First-principles data

Compound, Space group, System, Theory, Calculated band-gap energy [eV]
Pd3Se (palladium selenide), No. 63, "(110) surface, thickness t = 13.6 Å", HISS, 0.0
RhPdAs, P4/nmm, "(100) surface, 9.6 Å film", DFT-HSE06, 0.0
ordered Cd0.4Zn0.6S0.6Se0.4, No. 160, "(11-20) surface, thickness t = 6.0 Å", DFT-r2SCAN, 2.3
TeAsI, No. 11, "sheet, thickness of 3 layers", HSE06+D3, 1.4
Mg3Pd2In, P4/mmm, "(110) surface, 8.7 Å film", vdW-DF3-opt1, 0.0
ordered In0.5Ga0.5P0.5As0.5, No. 25, "(100) surface, thickness t = 10.1 Å", HISS, 1.6
BaMo3Te3 (barium molybdenum telluride), -, "(0001) film, ca. 11 Å thick, outermost barium exchanged for strontium", DFT-HSE06, 0.0
La-Co-Au compound La5CoAu2, No. 55, -, PBEsol+DMFT, 0.0
GdBi, Fm-3m, "(001) surface, 15.7 Å film", DFT-HSE06, 0.0
Pt2AuZn3, P4/mmm, "(110) surface, 4.0 Å film", DFT-HSE06, 0.0
Ag4Al7, C2/m, -, HSE12s, 0.0
Hf-Pd-Au compound HfPd2Au, No. 123, "(110) surface, thickness t = 9.7 Å", TM, 0.0
CuBiO3, P21/c, "(001) surface, 8.4 Å film", HISS, 2.4
TlSbTeO6, P312, -, DFT-HSE06, 3.3
ordered Hf0.5Zr0.5Ga, No. 109, "(110) surface, thickness t = 4.1 Å", TM, 0.0
ordered Sr0.5Ca0.5Si2, No. 119, "(100) surface, thickness t = 6.5 Å", DFT-HSE06, 0.0
BaMg2Sn2, P4/nmm, -, DFT-HSE06, 0.0
Na3SmBr6, R-3, -, DFT-r2SCAN, 0.7
SrMnRhGe2 (strontium manganese rhodium germanide), -, "(100) film, ≈8-Å-thick layer", DFT-HSE06, 0.0
CrIr, Pmma, "(100) surface, 10.4 Å film", DFT-HSE06, 0.0
Nb-Ni compound NbNi2, No. 139, "(001) surface, thickness t = 15.6 Å", DFT-HSE06, 0.0
LaPdGe2Si, No. 107, -, DFT-HSE06, 0.0
Ca2PbBr6 (calcium lead bromide), No. 162, "(10-11) surface, thickness t = 9.0 Å", HSE12, 4.9
NiSe2 (nickel selenide), No. 141, "(001) surface, thickness t = 9.7 Å", HISS, 0.0